- tungsten (W) (space group Im-3m), B interstitial at a ⟨100⟩ edge dislocation, Burgers vector ⟨100⟩, line along ⟨011⟩, glide plane (011), one defect per 8.9 Å of line: PBEsol shortest bond length of B at the dislocation core 2.31 angstrom, Löwdin atomic charge of B at the dislocation core -0.88 e, distance of the lowest-energy site from the dislocation core centre 1.0 angstrom, excess Voronoi volume of its most stable site in the clean dislocation core 12.7 %